Calculated properties

1. wurtzite gallium mononitride, Sn–Mn complex (SnGa–MnGa), charge +1, spin 2, about C1 symmetry, nucleus: Mn with 4 N at 1.94 to 2.06 Å, part of the defect and with the most spin: DD-PBE0 on HSE06 geometries ∫(ρ↑ − ρ↓) dV over the atom's Voronoi cell 3.758 electrons
2. adsorbed MoO2Br2 on Mo(321) with preadsorbed Si at 5.4 atoms/nm², supercell area of 1.11 nm²: r2SCAN+rVV10//rev-vdW-DF2 (remark: the same calculation in rev-vdW-DF2 missed its lab check on clean surfaces; it may split as it lands; an adsorbed state may be short-lived) change in E_ads with respect to the pristine surface (positive = less strongly bound) 2.62 eV
3. reaction Ru(PhEt)(chd)* → Ru(cyclo[CH2CHCHCHCHCH])(PhEt)* + H* on Ru(0001) precovered with 7.5 CO per nm², 1.59 nm² cell, PhEt: ethylbenzene, chd: 1,3-cyclohexadiene: optB88-vdW//rev-vdW-DF2 (remark: the same calculation in rev-vdW-DF2 missed its lab check on clean surfaces' barriers; any barrier to entering the layer is left out) ETS relative to the gas-phase reactant -1.39 eV
4. SnSSe/ZrSe2 van der Waals bilayer sliding from AbC AcB to AbC BaC stacking, upper SnSSe layer with Se facing ZrSe2, S facing vacuum and Sn in between, stacking written from the bottom layer up, anion sites capitalized, lattice mismatch fully accommodated by strain: DFT-LDA (remark: not checked against measurements; rough, as the gap is nearly or fully closed; the LDA lacks long-range dispersion) E_bind in the AbC AcB configuration 13.91 meV/Å^2
5. interstitial H near the Ge(001)/HfO2 interface, d = 5.3 Å into Ge, interface 2, lower Ge (001)/HfO2, q = +1: bonded to 2 Ge, q = -1: bonded to 1 Ge: TASK (remark: one site in one model; one charge is only metastable; its depth differs with its charge; the same calculation in HSE06 missed its lab check) trap energy ET − EV for the +1/0 transition, referenced to the Ge valence band 0.79 eV
6. F in place of O at the 180° domain wall on (100) in tetragonal BaTiO3, with a and b clamped to SrTiO3, charge +1, defect at (0.5, 0.5, 0) of the non-polar parent's cell, one defect per 65 Å² of wall, wall moving held flat: LDA on r2SCAN+rVV10 geometries (remark: not checked against measurements; may not be converged with the cell's length) Eb of the pristine domain wall (same wall area) 0.378 eV
7. clean α-Al2O3(0001) surface, C atom (bonded to H and 2 C; one of 4 alike) of intact adsorbed benzotriazole, θ = 0.73 nm⁻²: r2SCAN ΔSCF on r2SCAN+rVV10 geometries (remark: not checked against measurements) initial-state part of the C 1s shift (relative to C bonded to H and 2 C in gaseous benzotriazole, a mean over 4 such atoms) 0.34 eV
8. anatase titanium(IV) oxide [No. 141], Sc substitutional on Ti (ScTi), spin state with total moment 1 μB for defect charge 0 and 0 μB for defect charge -1: DD-r2SCAN + one-dimensional multiphonon theory with HSE06 coupling (remark: the same atoms are lower as another defect; other routes probably dominate; such values missed their lab check badly, and real capture can be far faster) direct nonradiative multiphonon electron capture cross section at T = 300 K, initial charge state 0 1.3e-23 cm²
9. monoclinic zirconium(IV) oxide, N in an interstitial position (N_i), spin magnetic moments of 0 and 1 μB in charge states +5 and +4, respectively, metastable in charge state +5: HISS (remark: a lower electronic state was found; one charge is never the lowest (negative U); an unsure charge correction; such values missed their lab check) lattice relaxation energy in charge state +5, starting from the relaxed structure of charge state +4 1.83 eV, Huang-Rhys parameter for charge state +5, from the relaxed geometry of charge state +4 34, effective phonon energy at charge +5, +5/+4 configuration coordinate 50 meV, lattice relaxation energy in charge state +4, starting from the relaxed structure of charge state +5 1.65 eV, Huang-Rhys parameter for charge state +4, from the relaxed geometry of charge state +5 31, effective phonon energy at charge +4, +5/+4 configuration coordinate 50 meV
10. a shorted capacitor of wurtzite Ga0.67Sc0.33N (0001) between Hf(0001) electrodes, 8 cation planes thick, ordered alloy with zigzag chains of the rarer cation, hcp Hf strained to fit the film, single domain: r2SCAN+rVV10 (remark: not checked against measurements; an interface reacted; rough, as the potential in the film isn't linear) D-field in the middle of the film 119.0 μC/cm2
11. (0001) surface of β-Si3N4 terminated by OH (6.0 nm⁻²) and NH (6.0 nm⁻²), etch step (*N)2(*NH)Si(OH) + HF(g) + NH3(g) → (*N)2(*NH)SiF + H2O(g) + NH3(g) (HF replacing OH, with NH3 as the proton's relay), cell area 1.50 nm²: transition-state theory on RPBE//r2SCAN+rVV10 (remark: r2SCAN+rVV10 missed its lab check on barriers; a higher saddle may lie on the way; a lower path may exist; a proton is already shared or passed in the adsorbed state; the saddle covers only a later part of the step; the surface is metastable, as it has a lower form) log10 k (k in s⁻¹, reaction from the adsorbed state, 25 °C) -13.7, log10 k (k in s⁻¹, reaction from the adsorbed state, 250 °C) -2.4, log10 k (k in s⁻¹, reaction from the adsorbed state, 600 °C) 3.7
12. aqueous-phase scission of the germanium–silicon bond in GeH2(SiH3)-SiH3 (a molecular model for SiGe) by the OH⁻ ion, 6 extra explicit H2O, [etchant] = 1 M, direct route, no adduct: PBE0-D3(BJ)/SMD//B3LYP-D4 (remark: this method missed its lab check; ωB97M-V's barriers for Ge and SiGe are far above those from measured etch rates) largest free energy barrier at 25 °C measured from the reactants or any preceding minimum 121.4 kJ/mol, log₁₀(k_TST/s⁻¹) per bond (25 °C, [etchant] = 1 M) -8.5
13. clean m-HfO2(-111), C atom (in C3H9OSi; bonded to 3 H and Si; C-Si 1.86 Å; one of 2 alike) of reacted SiMe3(OH) (split into C3H9OSi (on Hf) and H (on O)), θ = 0.76 nm⁻²: HSE06 ΔSCF on r2SCAN+rVV10 geometries (remark: its lab check passed, but had no case like this; other products may be lower) C 1s core-level binding energy (CLBE, from the surface's pre-adsorption vacuum level, aligned to one measured peak) 288.94 eV
14. a 2-atom Al cluster on Si(111), with one H on each top Si atom, lowest form found, unreacted with the surface: GGA-PBEsol (remark: the same calculation in r2SCAN+rVV10 missed its lab check; the intact adatom is only metastable; rests on an intact structure that is metastable against reacting with the surface) Eb/n relative to isolated adatoms (positive = attractive) 0.35 eV, dissociation energy for loss of one atom as an isolated adatom 0.71 eV
15. bixbyite In2O3 [Ia-3], Ga on In's site next to a vacancy of In, on the In site with 6 O neighbours at a mean 2.18 Å and the In site with 6 O neighbours at a mean 2.19 Å, net spin 1 μB at charge -2 and 0 μB at charge -3, in a metastable form at charge -2: HISS (remark: one charge is never the lowest (negative U); such barriers missed their lab check, and real ones can be far lower) classical thermal barrier for electron capture from the 1D configuration-coordinate model, starting charge state -2 0.00 eV, Marcus-theory energy barrier to electron capture, initial charge -2 0.00 eV
16. amorphous In-Zn oxide (In:Zn = 1:2), O atom (bonded to 4 Zn; 3.85 Å from the defect) at interstitial H (charge -1; as a hydroxyl; nearest metals Zn at 2.2 Å, Zn at 2.4 Å, Zn at 2.5 Å, Zn at 2.5 Å and Zn at 2.6 Å): LAK on r2SCAN geometries (remark: such values missed their lab check; a learned potential made the glass; it may ionize in a larger cell; metals trap two of the electrons, and in HSE06 such forms are almost never as stable as charge +1; includes a lasting rearrangement of the glass) ¹⁷O quadrupole coupling C_Q (eQV_zz/h) 1.70 MHz
17. SiO2 (amorphous, surface OH: 4.1 nm⁻²), band of the Si-O stretch of OH bonded to Si (mixed with the bend of OH bonded to Si; motion of the slab's own bonds; the highest in wavenumber of 3 such; one mode per cell) at the reacting site after the step (O)2Hf(NEtMe)2* + H2O → (O)2Hf(NEtMe)(OH)* + HNEtMe (earlier: Hf(NEtMe)4 binds at O-H and loses NEtMe as HNEtMe, then the grafted group loses NEtMe as HNEtMe to another O-H), 1.5 nm² surface cell: rev-vdW-DF2 (remark: such values missed their lab check in r2SCAN+rVV10; one small patch, and a learned potential made the glass; the product may have lower forms) harmonic frequency ω 1027 cm⁻¹
18. decomposition of surface-bound CH2C(O)CHC(CH)O to surface-bound CHC(O)CHC(CH)O and hydrogen adatom on Ir(100): optB88-vdW//rev-vdW-DF2 (remark: not checked against measurements) reaction energy at infinite separation of the adsorbed species -0.04 eV
19. extra In atom at an interstitial site near the amorphous Al2O3/amorphous InGa3Zn2O8 interface, 2.8 Å into the amorphous InGa3Zn2O8 from interface 1, bonded to 6 O at charge +3, bonded to 1 Ga + 3 O at charge +1: HISS (remark: one site in one model; includes a wider rearrangement of the stack; not converged with the cell's size; the same calculation in HSE06 missed its lab check) effective correlation energy U_eff at charge state +2 -0.58 eV
20. an extra Ar atom in amorphous MoN, in one cell, at the highest saddle of the easiest endless path, with nearby atoms Mo 2.30, N 2.39, N 2.42, Mo 2.50, N 2.51 Å away: r2SCAN meta-GGA (remark: a learned potential made the glass) Bader charge on Ar -0.08 e, rough estimate of the partial volume of argon 23.3 Å³, maximum host-atom displacement (Mo atom) 1.83 Å
21. InGaZnO4 (amorphous, low density, 5.24 g/cm³), O atom (bonded to 1 In, 2 Ga and 1 Zn; 2.87 Å from the defect) at an O vacancy with one H 3.9 Å away (charge -1; as H on metal; the missing O was bonded to 2 In and 1 Ga; the metals nearest to the vacant site are In at 1.6 Å, In at 2.0 Å, In at 2.9 Å, In at 3.5 Å and Ga at 3.5 Å): r2SCAN meta-GGA (remark: such values missed their lab check; a learned potential made the glass; metals trap two of the electrons, and in HSE06 such forms are almost never as stable as charge +1; the sign means little, as η is near 1) ¹⁷O quadrupole coupling C_Q (eQV_zz/h) 2.76 MHz, asymmetry parameter η of the electric field gradient tensor 0.93
22. 4H-carborundum, C interstitial paired with a vanadium substitutional on Si, 4H polytype, charge -1, on the Si site with 4 C at 1.88 to 1.89 Å and the C site with 4 Si at 1.89 Å, atom: V with 5 C at 1.63 to 2.47 Å, part of the defect: r2SCAN ΔSCF (remark: such values missed their lab check, which had only other elements) core-level V 2p binding-energy shift relative to vanadium (V, not a vacancy) on Si's site at charge +1 -3.51 eV, initial-state V 2p CLS vs. substitutional vanadium (V, not a vacancy) on the Si site in charge state +1 -3.72 eV, final-state relaxation contribution to the V 2p CLS, referenced to V (vanadium, not a vacancy) on a Si site in charge state +1 0.21 eV
23. ferroelectric o-phase (Pca21) Hf0.5Zr0.5O2 (111) layer between two grounded Ru (0001) contacts, 6 cation planes thick, ordered alloy, hcp Ru strained to fit the film, abrupt single-domain model, polarization counted from cubic fluorite, with Zn in place of all the outermost cations and 1 O removed for each outermost cation at its top interface: PBEsol with a finer k-mesh on r2SCAN+rVV10 geometries (remark: not checked against measurements) excess energy of the P↑ state over the P↓ state -0.37 J/m²
24. polar orthorhombic Hf0.5Zr0.5O2 (space group 29) with cation-site Ag at 6.25% and compensating O vacancies on 4.69% of the O sublattice, zero pressure, single Hf15Zr15Ag2O61 SQS realization, uniform (no nucleation or domain walls) switching through the tetragonal phase: GGA-PBEsol (remark: the same calculation in r2SCAN+rVV10 missed its lab check; the tetragonal structure is distorted; real films switch at far lower fields) intrinsic Ec from the steepest slope of the path (forward) 8.9 MV/cm, backward-switching intrinsic Ec, from the steepest gradient of the energy–polarization path 19.4 MV/cm
25. TaN (tantalum(III) nitride) [No. 187], Pt in an interstitial position (Pt_i): optB86b-vdW on r2SCAN geometries (remark: not checked against measurements; it pushes an atom of N off its site) solution energy of Pt relative to bulk Pt 11.83 eV
26. Ce_Zn-doped Zn2SnO4 (P4122) at 12.5% site fraction, 3.1×10²¹ Ce/cm³, periodic supercell, dopant charge state q = 0, site next to 4 O, undoped r2SCAN cell parameters, SOC not included: TASK on r2SCAN geometries (remark: not checked against measurements) shift on doping of the fourth-lowest level into which the valence band edge splits (minority spin) -0.055 eV, spectral weight of the fourth-lowest level into which the valence band edge splits (minority spin) 11 %, shift on doping of the fifth-lowest level into which the valence band edge splits (minority spin) 0.015 eV, spectral weight of the fifth-lowest level into which the valence band edge splits (minority spin) 40 %
27. reaction Rh(Me-amd)(CO)2* → Rh(CH3NC(CH3)NCH2)(CO)2* + H* on Rh(111) precovered with 7.6 CO per nm², 1.57 nm² cell, Me-amd: N,N'-dimethylacetamidinate: r2SCAN+rVV10//rev-vdW-DF2 (remark: the same calculation in rev-vdW-DF2 missed its lab check on clean surfaces' barriers; the slab's lower magnetic state isn't used) activation barrier relative to the adsorbed reactant 0.70 eV, change in transition-state energy from the clean surface, with both energies relative to the gas 0.59 eV
28. first transition state in the aqueous cleavage of the Zn-O bond of Zn(OH)(H2O)2-OZn(OH)(H2O)2 (a cluster model of an oxide of In, Ga, Zn or Sn, such as IGZO or ITO) by H2PO4⁻, 3 further explicit waters, etchant at 1 mol/L, a path on which the metal first binds the new group; at this point: Zn-O forms: B3LYP-D4/C-PCM imaginary frequency magnitude 87 cm⁻¹, forming Zn–O bond distance 2.697 Å
29. In-Ga-O in the amorphous phase (In:Ga at. ratio 2:1), O atom (of a hydroxyl; neighbours In at 2.12 Å (which has 6 O), Ga at 2.17 Å (6 O), In at 2.52 Å (4 O); H at 0.972 Å; 0.97 Å from the defect) at interstitial H (charge -1; as a hydroxyl; nearest metals In at 2.5 Å, Ga at 2.7 Å, In at 2.8 Å, In at 2.8 Å and Ga at 2.9 Å): HSE06 ΔSCF on r2SCAN geometries (remark: a learned potential made the glass; it may ionize in a larger cell; metals trap two of the electrons, and in HSE06 such forms are almost never as stable as charge +1; includes a lasting rearrangement of the glass; without the cell's charged background, about 0.2 eV higher per unit of positive charge) O 1s core-level binding energy shift relative to the O average in the defect-free film 1.19 eV
30. solution-phase equilibrium [Sn(C6H5O2)(H2O)2]⁺ ⇄ [Sn(C6H4O2)(H2O)2] + H⁺ (solvent: water), ligand, in any protonation state: catecholate: LC-ωPBE-D3(BJ)/SMD//B3LYP-D4 with no outer waters and a literature proton hydration energy (remark: the same calculation in ωB97M-V/SMD missed its lab check; the method's mean absolute error on like measurements is 4.1 log units) pKa value at 25 °C 0.4
31. antiparallel GaSe-type InS/SnSe2 heterobilayer (InS on top) in AbC/AccA stacking, stacking written from the bottom layer up, anion sites capitalized, lattice mismatch fully accommodated by strain: rev-vdW-DF2 (remark: not checked against measurements) valence-band maximum (VBM) vs. vacuum above the slab -6.199 eV, conduction band minimum relative to the top vacuum level -5.474 eV
32. CuAu-I ordered InGaAs2 [P-4m2], Zn on Ga's site next to interstitial H, In and Ga in alternate (001) planes (the real alloy is mostly random), charge 0, Cs symmetry, local vibrational mode: the highest of 3, mainly a stretch of As-H: PBEsol at r2SCAN's lattice harmonic wavenumber for a supercell of 64 lattice sites with single-k-point sampling 1988 cm⁻¹